Simulation summary

Crystal, Case, Method, Remark, "EB(Br 3d5/2) (adsorbate-free surface E_vac = 0, calibrated to one experimental line) [eV]"
hydroxylated α-Al2O3(0001) (15.3 bridging OH/nm²), "Br atom (in Br5Ta; bonded to Ta; accepting 2 H bonds from O; one of 5 alike) of reacted TaBr5 (turned into Br5HOTa (with OH from the slab, with no bond to the surface)), at a coverage of 0.73/nm²", HSE06 ΔSCF on r2SCAN+rVV10 geometries, "its lab check passed, but had no case like this; other products may be lower", 73.03